crystal & case & method & remark & result \\
\hline
amorphous In-Ga oxide (In:Ga = 3:1) & O atom (bonded to 4 In; 2.95 Å from the defect) at an O vacancy (charge +2; the missing O was bonded to 4 In; nearest metals In at 2.1 Å, In at 2.2 Å, In at 2.4 Å, In at 2.6 Å and In at 3.5 Å) & r²SCAN & such values missed their lab check; a learned potential made the glass; the structure isn't a minimum in HSE06 & ¹⁷O quadrupole coupling constant (C_Q) 1.43 MHz; quadrupole asymmetry parameter η 0.67 \\
amorphous In-Zn oxide (In:Zn = 1:1) & O atom (of a hydroxyl; neighbours In at 2.08 Å (which has 5 O), In at 2.32 Å (6 O), In at 2.39 Å (6 O); H at 1.013 Å; 1.01 Å from the defect) at interstitial H (charge +1; as a hydroxyl; nearest metals Zn at 2.5 Å, In at 2.6 Å, In at 2.6 Å, In at 2.7 Å and In at 3.1 Å) & LAK on r2SCAN geometries & such values missed their lab check; a learned potential made the glass; includes a lasting rearrangement of the glass & ¹⁷O quadrupole coupling constant (C_Q) 3.76 MHz; quadrupole asymmetry parameter η 0.79 \\
amorphous In-Zn oxide (In:Zn = 1:5) & O atom (bonded to 4 Zn; 3.81 Å from the defect) at an O vacancy holding two H (charge 0; as two H on metals; the missing O was bonded to 2 In and 2 Zn; nearest metals Zn at 1.9 Å, In at 2.2 Å, In at 2.5 Å, Zn at 2.7 Å and Zn at 3.6 Å) & LAK on r2SCAN geometries & such values missed their lab check; a learned potential made the glass & ¹⁷O quadrupole coupling constant (C_Q) 2.51 MHz \\
a-In-Zn-O (cation ratio In:Zn = 2:1) & O atom (bonded to 3 In and 1 Zn at 2.00 to 2.21 Å), defect-free, quenched sample 6 & HSE06 on r2SCAN geometries & such values missed their lab check; a learned potential made the glass & ¹⁷O quadrupole coupling constant (C_Q) 3.27 MHz \\
amorphous In-Ga-Zn oxide (In:Ga:Zn = 1:2:1) & O atom (bonded to 2 In and 1 Ga at 1.83 to 2.16 Å), defect-free, quenched sample 7 & HSE06 on r2SCAN geometries & such values missed their lab check; a learned potential made the glass & ¹⁷O quadrupole coupling constant (C_Q) 5.76 MHz \\
InGaZnO₄ (amorphous, low density, 4.75 g/cm³) & O atom (bonded to 2 In and 1 Zn; 3.79 Å from the defect) at an O vacancy holding two H (charge 0; as two H on metals; the missing O was bonded to 2 In, 1 Ga and 1 Zn; nearest metals In at 2.0 Å, Ga at 2.3 Å, Zn at 2.6 Å, In at 2.6 Å and Zn at 3.5 Å) & r²SCAN & such values missed their lab check; a learned potential made the glass; includes a lasting rearrangement of the glass & ¹⁷O quadrupole coupling constant (C_Q) 4.93 MHz; quadrupole asymmetry parameter η 0.62 \\
a-In-Ga-O (cation ratio In:Ga = 2:1) & O atom (bonded to 1 In and 2 Ga; 3.31 Å from the defect) at an O vacancy holding two H (charge 0; as two H on metals; the missing O was bonded to 1 In and 2 Ga; nearest metals Ga at 1.9 Å, Ga at 2.0 Å, In at 2.5 Å, In at 3.1 Å and In at 3.3 Å) & r²SCAN & such values missed their lab check; a learned potential made the glass & ¹⁷O quadrupole coupling constant (C_Q) 5.64 MHz; quadrupole asymmetry parameter η 0.66 \\
a-Ga-Zn-O (cation ratio Ga:Zn = 5:1) & O atom (bonded to 3 Ga; 2.83 Å from the defect) (the lower in coupling of 2 such) at an O vacancy holding one H (charge -1; as H on metal; the missing O was bonded to 2 Ga and 1 Zn; nearest metals Ga at 1.6 Å, Ga at 1.6 Å, Zn at 2.3 Å, Ga at 2.9 Å and Ga at 3.1 Å) & HSE06 on r2SCAN geometries & such values missed their lab check; a learned potential made the glass; metals trap two of the electrons & ¹⁷O quadrupole coupling constant (C_Q) 5.80 MHz \\
a-In₂O₃ & O atom (bonded to 4 In; 3.04 Å from the defect) at an O vacancy (charge 0; the missing O was bonded to 4 In; nearest metals In at 1.9 Å, In at 2.0 Å, In at 2.4 Å, In at 2.5 Å and In at 3.6 Å) & LAK on r2SCAN geometries & such values missed their lab check; a learned potential made the glass; it may ionize in a larger cell & ¹⁷O quadrupole coupling constant (C_Q) 1.48 MHz \\
a-In-Zn-O (cation ratio In:Zn = 5:1) & O atom (bonded to 3 In; to 4 In without the defect; 3.20 Å from the defect) at an O vacancy with one H 2.3 Å away (charge -1; as H on metal; the missing O was bonded to 1 In and 2 Zn; the metals nearest to the vacant site are Zn at 1.5 Å, Zn at 1.6 Å, In at 1.8 Å, In at 3.0 Å and In at 3.7 Å) & HSE06 on r2SCAN geometries & such values missed their lab check; a learned potential made the glass; it may ionize in a larger cell; metals trap two of the electrons, and in HSE06 such forms are almost never as stable as charge +1 & ¹⁷O quadrupole coupling constant (C_Q) 4.74 MHz \\
amorphous In-Ga-Zn oxide (In:Ga:Zn = 1:1:2) & O atom (bonded to 1 Ga and 2 Zn; 3.01 Å from the defect) at an O vacancy holding one H (charge -1; as H on metal; the missing O was bonded to 1 In, 1 Ga and 1 Zn; nearest metals Ga at 1.7 Å, In at 2.2 Å, Zn at 2.4 Å, Zn at 3.1 Å and Zn at 3.2 Å) & LAK on r2SCAN geometries & such values missed their lab check; a learned potential made the glass; it may ionize in a larger cell; metals trap two of the electrons, and in HSE06 such forms are almost never as stable as charge +1 & ¹⁷O quadrupole coupling constant (C_Q) 4.50 MHz \\
a-In-Zn-O (cation ratio In:Zn = 1:2) & O atom (bonded to 4 In at 2.18 to 2.25 Å), defect-free, quenched sample 5 & HSE06 on r2SCAN geometries & such values missed their lab check; a learned potential made the glass & ¹⁷O quadrupole coupling constant (C_Q) 1.98 MHz \\
amorphous indium gallium zinc oxide with an atomic ratio of In:Ga:Zn = 1:4:1 & O atom (bonded to 3 Ga; 3.33 Å from the defect) at an O vacancy (charge 0; the missing O was bonded to 1 In, 1 Ga and 1 Zn; nearest metals In at 2.3 Å, Zn at 2.3 Å, Ga at 2.6 Å, Ga at 2.6 Å and Zn at 3.2 Å) & HSE06 on r2SCAN geometries & such values missed their lab check; a learned potential made the glass; it may ionize in a larger cell; includes a lasting rearrangement of the glass & ¹⁷O quadrupole coupling constant (C_Q) 3.78 MHz \\
amorphous indium gallium zinc oxide with an atomic ratio of In:Ga:Zn = 5:1:6 & O atom (bonded to 1 In, 1 Ga and 1 Zn; to 1 In, 1 Ga and 2 Zn without the defect; 3.40 Å from the defect) at interstitial H (charge -1; as a hydroxyl; nearest metals Zn at 2.2 Å, Zn at 2.4 Å, In at 2.5 Å, Zn at 2.7 Å and In at 2.7 Å) & HSE06 on r2SCAN geometries & such values missed their lab check; a learned potential made the glass; it may ionize in a larger cell; metals trap two of the electrons, and in HSE06 such forms are almost never as stable as charge +1 & ¹⁷O quadrupole coupling constant (C_Q) 5.30 MHz \\
amorphous indium gallium zinc oxide with an atomic ratio of In:Ga:Zn = 3:1:1 & O atom (bonded to 3 In and 1 Ga at 1.84 to 2.48 Å), defect-free, quenched sample 5 & r²SCAN & such values missed their lab check; a learned potential made the glass & ¹⁷O quadrupole coupling constant (C_Q) 3.31 MHz; quadrupole asymmetry parameter η 0.71 \\
a-In-Zn-O (cation ratio In:Zn = 1:3) & O atom (bonded to 2 In and 2 Zn; 2.92 Å from the defect) at an O vacancy holding one H (charge +1; as H on metal; the missing O was bonded to 4 Zn; nearest metals Zn at 1.9 Å, Zn at 2.0 Å, Zn at 2.0 Å, Zn at 3.0 Å and Zn at 3.5 Å) & r²SCAN & such values missed their lab check; a learned potential made the glass; the sign means little, as η is near 1 & ¹⁷O quadrupole coupling constant (C_Q) 2.27 MHz; quadrupole asymmetry parameter η 0.94 \\
amorphous indium gallium zinc oxide with an atomic ratio of In:Ga:Zn = 2:1:1 & O atom (bonded to 1 In, 1 Ga and 1 Zn; 3.76 Å from the defect) at an O vacancy (charge +2; the missing O was bonded to 2 In, 1 Ga and 1 Zn; nearest metals In at 2.1 Å, Ga at 2.4 Å, In at 2.7 Å, Zn at 2.7 Å and In at 3.5 Å) & HSE06 on r2SCAN geometries & such values missed their lab check; a learned potential made the glass & ¹⁷O quadrupole coupling constant (C_Q) 5.10 MHz \\
amorphous indium gallium zinc oxide with an atomic ratio of In:Ga:Zn = 1:1:4 & O atom (bonded to 1 Ga and 2 Zn; 2.90 Å from the defect) at an O vacancy with one H 3.6 Å away (charge -1; as H on metal; the missing O was bonded to 2 In and 2 Zn; the metals nearest to the vacant site are In at 1.8 Å, In at 2.1 Å, Zn at 2.3 Å, Zn at 2.4 Å and In at 3.5 Å) & HSE06 on r2SCAN geometries & such values missed their lab check; a learned potential made the glass; it may ionize in a larger cell; metals trap two of the electrons, and in HSE06 such forms are almost never as stable as charge +1 & ¹⁷O quadrupole coupling constant (C_Q) 4.97 MHz \\
a-Ga-Zn-O (cation ratio Ga:Zn = 1:1) & O atom (bonded to 2 Ga and 1 Zn; 2.33 Å from the defect) at interstitial H (charge -1; as a hydroxyl; nearest metals Ga at 2.4 Å, Ga at 2.6 Å, Zn at 2.7 Å, Ga at 2.8 Å and Ga at 2.8 Å) & LAK on r2SCAN geometries & such values missed their lab check; a learned potential made the glass; metals trap two of the electrons & ¹⁷O quadrupole coupling constant (C_Q) 4.04 MHz \\
amorphous Ga-Zn oxide (Ga:Zn = 2:1) & O atom (bonded to 2 Ga and 1 Zn; 2.77 Å from the defect) at interstitial H (charge -1; as a hydroxyl; nearest metals Ga at 2.4 Å, Zn at 2.7 Å, Ga at 2.8 Å, Ga at 3.0 Å and Ga at 3.0 Å) & r²SCAN & such values missed their lab check; a learned potential made the glass; metals trap two of the electrons & ¹⁷O quadrupole coupling constant (C_Q) 3.44 MHz; quadrupole asymmetry parameter η 0.38 \\
amorphous indium gallium zinc oxide with an atomic ratio of In:Ga:Zn = 4:1:1 & O atom (bonded to 2 In and 1 Zn; 2.53 Å from the defect) at an O vacancy holding two H (charge +2; as one H on metal and a hydroxyl; the missing O was bonded to 3 In; nearest metals In at 2.1 Å, In at 2.1 Å, In at 2.2 Å, In at 3.0 Å and In at 3.5 Å) & LAK on r2SCAN geometries & such values missed their lab check; a learned potential made the glass; the structure isn't a minimum in HSE06 & ¹⁷O quadrupole coupling constant (C_Q) 5.97 MHz \\
amorphous indium gallium zinc oxide with an atomic ratio of In:Ga:Zn = 2:1:2 & O atom (bonded to 1 In, 1 Ga and 2 Zn; 3.90 Å from the defect) at interstitial H (charge +1; as a hydroxyl; nearest metals Zn at 2.5 Å, Zn at 2.5 Å, Ga at 2.5 Å, In at 2.7 Å and In at 3.2 Å) & HSE06 on r2SCAN geometries & such values missed their lab check; a learned potential made the glass & ¹⁷O quadrupole coupling constant (C_Q) 2.34 MHz \\
amorphous indium gallium zinc oxide with an atomic ratio of In:Ga:Zn = 1:3:6 & O atom (bonded to 1 Ga and 3 Zn; 3.96 Å from the defect) at interstitial H (charge -1; as H on metal; nearest metals Zn at 1.6 Å, Zn at 1.8 Å, Zn at 2.6 Å, Ga at 2.9 Å and Ga at 3.4 Å) & r²SCAN & such values missed their lab check; a learned potential made the glass; usually not the lowest form at this charge; includes a lasting rearrangement of the glass & ¹⁷O quadrupole coupling constant (C_Q) -2.84 MHz; quadrupole asymmetry parameter η 0.87 \\
amorphous In-Ga-Zn oxide (In:Ga:Zn = 10:1:1) & O atom (bonded to 4 In; 3.43 Å from the defect) at an O vacancy (charge +2; the missing O was bonded to 3 In; nearest metals In at 1.8 Å, In at 2.4 Å, In at 2.5 Å, In at 3.2 Å and In at 3.3 Å) & r²SCAN & such values missed their lab check; a learned potential made the glass & ¹⁷O quadrupole coupling constant (C_Q) -2.08 MHz; quadrupole asymmetry parameter η 0.59 \\
amorphous indium gallium zinc oxide with an atomic ratio of In:Ga:Zn = 2:3:1 & O atom (bonded to 2 In and 2 Zn; 3.72 Å from the defect) at an O vacancy (charge 0; the missing O was bonded to 1 In and 2 Ga; nearest metals In at 1.6 Å, Ga at 1.8 Å, Ga at 2.1 Å, In at 2.9 Å and In at 3.6 Å) & LAK on r2SCAN geometries & such values missed their lab check; a learned potential made the glass & ¹⁷O quadrupole coupling constant (C_Q) -1.83 MHz \\
amorphous In-Ga oxide (In:Ga = 1:5) & O atom (bonded to 3 Ga; 3.26 Å from the defect) at interstitial H (charge -1; as H on metal; nearest metals Ga at 1.5 Å, In at 2.3 Å, Ga at 2.3 Å, Ga at 3.5 Å and Ga at 3.5 Å) & HSE06 on r2SCAN geometries & such values missed their lab check; a learned potential made the glass; usually not the lowest form at this charge; includes a lasting rearrangement of the glass & ¹⁷O quadrupole coupling constant (C_Q) 5.99 MHz \\
a-Ga-Zn-O (cation ratio Ga:Zn = 1:5) & O atom (bonded to 1 Ga and 2 Zn; 3.14 Å from the defect) at an O vacancy holding one H (charge -1; as H on metal; the missing O was bonded to 4 Zn; nearest metals Zn at 1.9 Å, Zn at 2.0 Å, Zn at 2.1 Å, Zn at 2.2 Å and Zn at 3.4 Å) & r²SCAN & such values missed their lab check; a learned potential made the glass; it may ionize in a larger cell; metals trap two of the electrons, and in HSE06 such forms are almost never as stable as charge +1 & ¹⁷O quadrupole coupling constant (C_Q) 3.55 MHz; quadrupole asymmetry parameter η 0.41 \\
a-In-Ga-O (cation ratio In:Ga = 1:2) & O atom (bonded to 1 In and 2 Ga; 3.67 Å from the defect) at an O vacancy (charge +2; the missing O was bonded to 3 Ga; nearest metals Ga at 1.8 Å, Ga at 2.1 Å, Ga at 2.8 Å, In at 3.1 Å and Ga at 3.5 Å) & HSE06 on r2SCAN geometries & such values missed their lab check; a learned potential made the glass & ¹⁷O quadrupole coupling constant (C_Q) 4.96 MHz \\
a-Ga-Zn-O (cation ratio Ga:Zn = 1:2) & O atom (bonded to 1 Ga and 2 Zn at 1.85 to 2.00 Å), defect-free, quenched sample 7 & HSE06 on r2SCAN geometries & such values missed their lab check; a learned potential made the glass & ¹⁷O quadrupole coupling constant (C_Q) 4.47 MHz \\
amorphous indium gallium zinc oxide with an atomic ratio of In:Ga:Zn = 3:2:1 & O atom (bonded to 1 In and 2 Ga; to 2 In and 2 Ga without the defect; 1.96 Å from the defect) at an O vacancy (charge +2; the missing O was bonded to 1 In, 2 Ga and 1 Zn; nearest metals Zn at 2.4 Å, Ga at 2.5 Å, In at 2.8 Å, Ga at 2.9 Å and Ga at 3.5 Å) & r²SCAN & such values missed their lab check; a learned potential made the glass & ¹⁷O quadrupole coupling constant (C_Q) 4.57 MHz; quadrupole asymmetry parameter η 0.79 \\
a-Ga₂O₃ & O atom (bonded to 3 Ga; 2.78 Å from the defect) at an O vacancy (charge 0; the missing O was bonded to 2 Ga; nearest metals Ga at 1.4 Å, Ga at 1.6 Å, Ga at 2.7 Å, Ga at 3.6 Å and Ga at 3.6 Å) & r²SCAN & such values missed their lab check; a learned potential made the glass & ¹⁷O quadrupole coupling constant (C_Q) 6.60 MHz; quadrupole asymmetry parameter η 0.21 \\
amorphous In-Ga oxide (In:Ga = 1:1) & O atom (bonded to 3 In and 1 Ga at 1.88 to 2.32 Å), defect-free, quenched sample 7 & HSE06 on r2SCAN geometries & such values missed their lab check; a learned potential made the glass & ¹⁷O quadrupole coupling constant (C_Q) -3.12 MHz \\